Computed values

compound; space group; method; result
LaSc3Te6; P21/m; r2SCAN+rVV10; "hole eff. mass (11° from [10−1]) 0.23 m₀; hole eff. mass (b direction) 0.87 m₀; hole eff. mass (12° from [101]) 1.1 m₀"
Dion–Jacobson Nb3O10Pb2Rb; -; r²SCAN; m* of holes parallel to the (001) plane 0.51 m₀
Lu2O3 (lutetium oxide); R-3c; r²SCAN; "m* of holes parallel to the (001) plane 4.0 m₀; m*h,∥c 3.9 m₀"
Re6S11Sr2; R-3c; r²SCAN; "m* of holes parallel to the (001) plane 1.2 m₀; m*h,∥c 1.3 m₀"
K2PbS4Th; P2/m; r2SCAN+rVV10; "hole effective mass mh* at 9° from the (100) normal 0.40 m₀; hole eff. mass (b direction) 1.1 m₀; mh at 9° to [001] 2.5 m₀"
HgO6Pb2S; C2; r²SCAN; "effective mass of holes normal to the (100) plane 0.90 m₀; hole eff. mass (b direction) 1.7 m₀; m*h,∥c 6.1 m₀"
C18H12N4; P-1; r2SCAN+rVV10; "hole eff. mass (19° from [1−1−1]) 0.32 m₀; hole eff. mass (5° from [111]) 3.0 m₀"
Cs2PbSe4Zn2; C2/m; r2SCAN+rVV10; "hole eff. mass (b direction) 0.60 m₀; mh at 16° to [001] 1.3 m₀; hole effective mass mh* at 16° from the (100) normal 3.4 m₀"
Ga2TeSeS; Cc; r2SCAN+rVV10; "hole eff. mass (13° from [10−1]) 0.48 m₀; hole eff. mass (15° from [101]) 2.2 m₀; hole eff. mass (b direction) 4.9 m₀"
Ba3Ho2O9W; P-3m1; r²SCAN; "m* of holes parallel to the (001) plane 1.6 m₀; m*h,∥c 9.4 m₀"
DyKO2; R-3m; r²SCAN; "m* of holes parallel to the (001) plane 1.5 m₀; m*h,∥c 7.1 m₀"
Mn2O5P; P-1; r2SCAN+U; hole mass along the a-axis 3.4 m₀